Formula  Space group  Case  Theory  Remark  ΔEf [eV per atom]  expt.
ordered Sc0.5In0.5N  P4/nmm  (2+2) SL  PET-OMat-S (machine-learned potential)  -  -0.8  -
LaCuSi  P63/mmc  -  DFT-PBE  doubtful: it includes the strain energy of another functional's geometry  -0.6  -
LaLuV2O8  I-4m2  -  DFT-PBEsol  -  -3.1  -
HfTaC2  P4/nmm  -  DFT (r2SCAN)  -  -1.0  -
Zn2BeSe3  I-4m2  -  DFT (LDA)  -  -0.7  -
Cu2AgNi  P4/mmm  -  AM05  -  0.2  -
ordered MgAgSb0.25As0.75  P-43m  -  PET-OMAD-S (machine-learned potential)  -  -0.2  -
OsZnO4  P2/c  -  DFT (r2SCAN)  -  -1.2  -
MoWCSi  P3m1  -  DFT (r2SCAN)  -  0.0  -
Co6MoNb  P-6m2  -  DFT-PBEsol  -  -0.2  -
ordered Sn0.5Ge0.25Si0.25  P-4m2  -  DFT (r2SCAN)  -  0.1  -
NiW3  Pm-3m  -  DFT-PBEsol  -  0.2  -
ordered AlP0.25Sb0.75  R3m  -  DFT (r2SCAN)  -  -0.3  -
B2NP  P3m1  -  PET-OMAD-S (machine-learned potential)  -  -0.4  -
Nb2VN3  P-6m2  -  DFT-PBEsol  -  -1.3  -
fluorite-type lanthanum dihydride  Fm-3m  -  DFT (r2SCAN)  -  -0.7  formation enthalpy = -48.3 kcal/mol (298 K)
AlNbCO  P3m1  -  vdW-DF-C09  doubtful: it includes the strain energy of another functional's geometry  -1.0  -
ordered Mg0.5Cd0.5Se  R-3m  -  DFT (LDA)  -  -0.9  -
NbTa2TiC4  I-4m2  -  DFT-PBEsol  -  -0.8  -
C15 CaPt2  Fd-3m  -  DFT-PBE  -  -0.9  -
TiPtAl2  P3m1  -  DFT (r2SCAN)  -  -0.5  -
AlSc2YN4  Cmmm  -  DFT-PBEsol  -  -1.7  -
wurtzite zinc(II) selenide  -  -  PET-OMat-S (machine-learned potential)  -  -0.7  ZnSe (F-43m): formation enthalpy = -163 kJ/mol (298 K)
Ba2CuO2Cl  R-3m  -  DFT (LDA)  doubtful: it includes the strain energy of another functional's geometry  -2.3  -
GePbC2  P-4m2  -  DFT-PBEsol  -  1.0  -
TaTiCN  P4/mmm  -  DFT-PBEsol  -  -1.2  -
PbCaLi2O4  I-42m  -  DFT (LDA)  doubtful: it includes the strain energy of another functional's geometry  -2.2  -
TaNb2C3  P-3m1  -  DFT (r2SCAN)  -  -0.7  -
Cd3Pd2  P-3m1  -  MS2  -  -0.3  -
V2CN  P-6m2  -  vdW-DF2  -  -0.9  -
RhAg3  Pm-3m  -  DFT-PBE  -  0.2  -
MgSrSi  P-6m2  -  DFT (r2SCAN)  -  -0.3  -